Crystal	Space group	System	Theory	Magnetic moment of Sb in the lowest-energy state [μ_B]	Defect-induced volume change upon relaxation, lowest-energy state [Å^3]	d_min(Sb-B) in the lowest-energy configuration [Å]	d_min(Sb-Nb) in the lowest-energy configuration [Å]
NbB₂	P6/mmm	interstitial antimony (Sbᵢ) diffusion	r2SCAN	0	32.2	2.12	2.67